Simulation summary

1. CuLaZr in Cmcm: DFT (PBEsol) (remark: without LO-TO splitting) maximum zone-center phonon frequency (no LO-TO splitting) 195 1/cm
2. Fe₄Ti₃Zr in P4/mmm, neutral H interstitial, 32-atom cell, from the pure elements: PET-OMat-S (machine-learned potential) energy of formation -0.17 eV
3. HfNbN2 in Pbcm, neutral Hf-on-Nb antisite, 32-atom cell: N12 D(E) averaged from about 0.4 eV below to about 0.4 eV above EF 0.324 states/eV per atom
4. GeNi₂Zn₂ in P-3m1, (10-10) face, 3.4 Å film: DFT (PBEsol) work function 4.48 eV
5. MnPd₆TiZn₈ in I4/mmm: r2SCAN meta-GGA (remark: doubtful) magnetic moment per atom 0.16 Bohr magnetons per atom
6. Br₄HgTl₂ in C2/m, (001) face, 7.7 Å film: HSEsol calculated electronic band gap 3.43 eV
7. GaIn₂P₂Sb in Cm, (010) face, 4.2 Å film: HSE06 hybrid DFT calculated electronic band gap 2.22 eV
8. BaRhIrSn2 in P4/nmm, neutral Ir-on-Rh antisite, 30-atom cell, from the pure elements: r2SCAN meta-GGA energy of formation 0.44 eV
9. Mg₂RuSn in P6₃/mmc: r2SCAN meta-GGA volume per atom 19.3 Å3/atom
10. Ag₇Pd₂ in P-31m: r2SCAN+SOC (remark: doubtful: it includes the strain energy of another functional's geometry) formation energy -0.05 eV per atom
11. CrGaSe3 in Cmc21, sheet, 1 layer: SOGGA CBM depth below vacuum 4.82 eV
12. Ni₃Pt₄Si₈Ti in Pm, Ru replacing Pt (site 2 of 4), 1 in 8: optPBE-vdW D(E) averaged from about 0.4 eV below to about 0.4 eV above EF 0.413 states/eV per atom